At the PBEsol level, the band of the antisymmetric Si-C stretch of CH3 bonded to Si (mixed with the rock of CH3 bonded to Si; 2 modes per cell) at the reacting site after the step N-H* + SiMe3(NMe2) → N-SiMe3* + HNMe2 on (2×1)-reconstructed Si(100) surface with each dimer capped by one NH2 and one H and all NH2 on the same side of the row (1.2 nm² surface cell) (remark: not checked against measurements; the product may have lower forms; rough, from few k-points) shows an IR intensity per cell summed over both in-plane directions of 11 km/mol.
At the PBEsol level, the band of the antisymmetric Hf-O stretch of O bonded to three Hf (mixed with the skeletal bend at Hf bonded to Br and six O; one mode per cell) at the reacting site after the step O-H* + HfBr4 → O-HfBr3* + HBr on hydroxylated m-HfO2(-111) with 2.3 terminal and 2.3 bridging OH groups per nm² (1.3 nm² surface cell) (remark: not checked against measurements; the product may have lower forms) shows an IR intensity per cell from the dynamic dipole normal to the surface of 87 km/mol.
According to r²SCAN+rVV10, the band of the bend of CH bonded to two C and Hf (the 6th highest in wavenumber of 6 such; 3 modes per cell) at the reacting site after the step O-H* + O-Hf(C5H5)(NMe2)2* → (O)2Hf(C5H5)(NMe2)* + HNMe2 (earlier: HfCp(NMe2)3 binds at O-H and loses NMe2 as HNMe2) on amorphous SiO2 with 4.1 OH per nm² (1.5 nm² cell) (remark: not checked against measurements; one small patch, and a learned potential made the glass; the product may have lower forms) has an IR intensity per cell from the dynamic dipole normal to the surface of 82 km/mol.
According to rev-vdW-DF2, the band of the bend of NH bonded to two Si (the higher in wavenumber of 2 such; one mode per cell) at the reacting site before the step N-H* + SiMe3Cl → N-SiMe2Cl* + CH4 on β-Si3N4(0001) with 6.0 NH2 and 6.0 NH per nm² (1.5 nm² cell) (remark: not checked against measurements) has an IR intensity per cell from the dynamic dipole normal to the surface of 8.3 km/mol.
At the rev-vdW-DF2 level, the band of the As-H stretch of AsH2 bonded to Ge (2 modes per cell) at the reacting site after the step AsH3(g) → AsH2* + H* (at two bonded surface atoms (bare Ge and bare Ge)) on (110)-oriented germanium with hydrogen surface termination outside the reaction site (1.4 nm² surface cell) (remark: not checked against measurements; the product may have lower forms) shows an IR intensity per cell from the dynamic dipole normal to the surface of 1.8 km/mol.
According to PBEsol, the band of the O-H stretch of hydrogen-bonded OH bonded to two Al (the highest in wavenumber of 3 such; one mode per cell) at the reacting site after the step O-H* + MoF6 → O-MoF5* + HF on OH-terminated α-Al2O3(0001) with 15.3 bridging OH nm⁻² (1.4 nm² surface cell) (remark: not checked against measurements; the product may have lower forms; rough, from few k-points) has an IR intensity per cell summed over both in-plane directions of 90 km/mol.